DFT results

At the HSE06 hybrid DFT level, the (001) facet of Au-Ag-Sn compound AuAgSn₂ (P2₁/m, #11) (d_slab = 21.1 Å) shows a computed band gap of 0.00 eV.
At the r2SCAN meta-GGA level, the (110) surface of NiAgAl2 (P4/mmm) (6.1 Å film) shows a computed band gap of 0.00 eV.